DFT results

r2SCAN+D4 gives In3Al2P5 (Cm) a ΔE_f of -0.51 eV atom⁻¹.
GGA-PBEsol gives monoclinic P3SbSr4Zn2 (Cm) a ΔE_f of -0.90 eV atom⁻¹.
SevenNet-0 (machine-learned potential) gives orthorhombic Co6Ge3MnV2 (Immm) a ΔE_f of -0.26 eV atom⁻¹.
r2SCAN+D3(BJ)+SOC gives monoclinic Mo4ReS8Se2 (Cm) (remark: doubtful: it includes the strain energy of another functional's geometry) a ΔE_f of -0.87 eV atom⁻¹.
DFT-LDA gives AgAuO2 (P21/m) (remark: doubtful: it includes the strain energy of another functional's geometry) a ΔE_f of -0.21 eV atom⁻¹.
PET-MAD-S 1.6 (machine-learned potential) predicts that monoclinic Mg3SSe2SnTe (Cm) has a ΔE_f of -1.08 eV atom⁻¹.
HSE06 hybrid DFT gives CsRbMnI6 (F-43m) a ΔE_f of -1.04 eV atom⁻¹.
PET-OMAD-S (machine-learned potential) gives monoclinic Ag2Cu4In3PdSn2 (Pm) a ΔE_f of 0.03 eV atom⁻¹.
GGA-PBEsol predicts that rhombohedral Ba3Mo2O9 (R-3c) has a ΔE_f of -2.64 eV atom⁻¹.
AM05 gives stannite Cu2HgSe4Sn (remark: doubtful: it includes the strain energy of another functional's geometry) a ΔE_f of -0.27 eV atom⁻¹.
HSE06 hybrid DFT gives HfTa2AlC2 (P63/mmc) a ΔE_f of -0.80 eV atom⁻¹.
DFT-LDA gives hexagonal Rh3V (P6_3/mmc) (remark: doubtful: it includes the strain energy of another functional's geometry) a ΔE_f of -0.41 eV atom⁻¹.
DFT-LDA gives monoclinic As3Nb2P3Ta3V (C2) (remark: doubtful: it includes the strain energy of another functional's geometry) a ΔE_f of -0.81 eV atom⁻¹.
HSE06 hybrid DFT predicts that Ba4AgAuO4F2 (C2/m) has a ΔE_f of -2.37 eV atom⁻¹.
HSE06 hybrid DFT gives Hf4CN3 (P4/mmm) (remark: doubtful: it includes the strain energy of another functional's geometry) a ΔE_f of -1.63 eV atom⁻¹.
optPBE-vdW predicts that monoclinic Ge2Si5Sn5 (Pm) (remark: doubtful: it includes the strain energy of another functional's geometry) has a ΔE_f of 0.17 eV atom⁻¹.